We ran DLPNO-CCSD(T)/CBS//B3LYP-D4 plus ωB97M-V/SMD solvation on the aqueous-phase reaction of HF2⁻ with Si(SiH3)2(OH)-SiH3 (Si cluster model) that breaks the Si-Si bond (1 further explicit water, etchant at 1 mol/L, associative path) (remark: this method missed its lab check; no saddle was found, so a constrained structure stands in for it; with so few waters the separated reactants lie too high, so the etchant seems too reactive) and found that its Gibbs energy of the second transition state relative to the separated reactants (Si-Si breaks, 25 °C) is 82.1 kJ/mol.